Computed values

Crystal	Space group	System	Functional	Remark	Result
a shorted capacitor of tetragonal (P4mm) BaTiO3 (001) between Pt(001) electrodes	-	17 cation planes thick, ending in BaO, fcc Pt strained to fit the film, abrupt single-domain model, with Ca in place of all the outermost cations at its top interface, polarized away from the top interface, reached by spontaneous reversal from the opposite polarity, planes counted from the interface that the polarization points away from	r2SCAN+rVV10	not checked against measurements	out-of-plane polar shift between the cation and anion sublattices at cation layer 7 0.14 Å; out-of-plane polar shift between the cation and anion sublattices at cation layer 8 0.15 Å; out-of-plane polar shift between the cation and anion sublattices at cation layer 9 0.14 Å; out-of-plane polar shift between the cation and anion sublattices at cation layer 10 0.15 Å; out-of-plane polar shift between the cation and anion sublattices at cation layer 11 0.14 Å; out-of-plane polar shift between the cation and anion sublattices at cation layer 12 0.15 Å
interstitial H in the HfO2/Ge(001) interface region	-	3.9 Å into Ge from interface 1, upper Ge(001)/HfO2 interface, 1 Ge bonds at q = +1, 1 Ge bonds at q = -1	r²SCAN	one site in one model; shallow levels aren't counted; includes a wider rearrangement of the stack; its depth differs with its charge	charge state of lowest formation energy over the whole Ge band gap 1 e
deposition of Ti5Si3(s) from 5 Ti(C6H6)2(g), 3 SiCl4(g) and 6 H2(g) with release of 10 C6H6(g) and 12 HCl(g)	-	-	ωB97M(2) with measured sublimation enthalpies and rev-vdW-DF2's formation energy of the solid	the same calculation in ωB97M-V missed its lab check	ΔH_298K for the reaction 2.53 eV
HfZrO4	Pc	Mg on Hf's site next to Sc on Hf's site, an ordered alloy, in its lowest form at each charge	DD-r2SCAN	the pair may not be bound; not checked against measurements	relaxation volume in charge state -3 with the Fermi level at the valence band maximum 4.5 Å^3; defect relaxation volume in charge state -3 at E_F = E_CBM -2.0 Å^3; gradient of formation energy against tensile biaxial strain, (001) plane, charge -3, p-type limit (E_F at VBM) -43 meV/%; first derivative of the defect formation energy with respect to tensile strain, [100] uniaxial stress, q = -3, Fermi level pinned at the top of the valence band 49 meV/%
F2 adsorbed on bare GaAs(110)	-	coverage 0.74 per nm², reacted: split into F (on As) and F (on Ga), 1 F-F bond opened	r2SCAN+rVV10	this method missed its lab check	ΔE_ads, reactive, from the gas phase (exothermic < 0) -6.23 eV
an SnS-type monolayer of SnSiTe2 (Si and Te above, Sn and Te below)	-	uniform polarization reversal at fixed lattice	HSE06 on r2SCAN+rVV10 geometries	not checked against measurements; not at this method's own saddle	barrier to polarisation reversal 198.60 meV per 4-atom cell
amorphous In-Zn oxide (In:Zn = 1:1)	-	O atom (bonded to 1 In and 3 Zn; 2.92 Å from the defect) at interstitial H (charge -1; as H on metal; nearest metals Zn at 1.7 Å, Zn at 1.8 Å, Zn at 2.8 Å, Zn at 3.1 Å and In at 3.5 Å)	LAK on r2SCAN geometries	such values missed their lab check; a learned potential made the glass; usually not the lowest form at this charge; the sign means little, as η is near 1	oxygen-17 quadrupolar coupling C_Q -2.47 MHz
the aqueous cleavage of the Si-N bond of Si(NH2)F2-N(SiH3)2 (a cluster model of silicon nitride) by H2F3⁻	-	3 further explicit waters, etchant at 1 mol/L, associative path	ωB97M-V/SMD//B3LYP-D4	this method missed its lab check; ωB97M-V's Si-N barriers are far below those from measured etch rates	effective activation Gibbs energy at 25 °C (maximum rise above the lowest preceding minimum, reactants included) 34.9 kJ mol⁻¹; log10 of the reaction rate per bond in 1/s from the Eyring equation at 25 °C with 1 M etchant 6.7; log_10 of the per-bond second-order Eyring rate constant (M⁻¹ s⁻¹) at 25 °C in the dilute limit 6.7
gas-phase reaction Nb(SiH3)F4 → NbF4 + SiH3	-	-	a collision-limit estimate on CCSD(T)//PBE0-D3(BJ)	not checked against measurements	log10 k_∞ (s⁻¹), upper bound, 200 °C -1.4; log10 k_∞ (s⁻¹), upper bound, 300 °C 2.0; log10 k_∞ (s⁻¹), upper bound, 400 °C 4.3
clean Ta(110)	-	N atom (in H3N2; bonded to 2 H and N, and to Ta of the surface) of the adsorbed product of the step N2H4 → NHNH2* + H* (N2H4 dissociates at a bond to H), adsorbed at an areal density of 0.81/nm²	r2SCAN+rVV10	the product may have lower forms	N–H bond length 1.02 Å; interatomic distance between bonded N atoms 1.47 Å; interatomic distance of the N-Ta bond (adsorbate to substrate) 2.27 Å; height relative to the topmost heavy atom of the surface before adsorption 2.1 Å
indium gallium oxide (amorphous, 2 In per 1 Ga)	-	O atom (bonded to 2 In and 2 Ga; 3.65 Å from the defect) at interstitial H (charge -1; as a hydroxyl; nearest metals Ga at 2.3 Å, Ga at 2.4 Å, In at 2.6 Å, In at 2.8 Å and Ga at 3.0 Å)	r²SCAN	not checked against measurements; a learned potential made the glass; it may ionize in a larger cell; metals trap two of the electrons, and in HSE06 such forms are almost never as stable as charge +1; includes a lasting rearrangement of the glass; without the cell's charged background, about 0.2 eV higher per unit of positive charge; with the core hole its sign may differ	ΔE_B(O 1s, initial state) with respect to the pristine-film O average -0.17 eV; initial-state O 1s core-level binding energy shift relative to the same atom in the defect-free structure -0.11 eV
Mg3CdTe4	P-43m	Pd interstitial (Pd_i), ordered phase of the alloy	r2SCAN+rVV10	-	Bader charge of the Pd atom in charge state +1 -0.37 e; Bader charge of the Pd atom in charge state 0 -0.59 e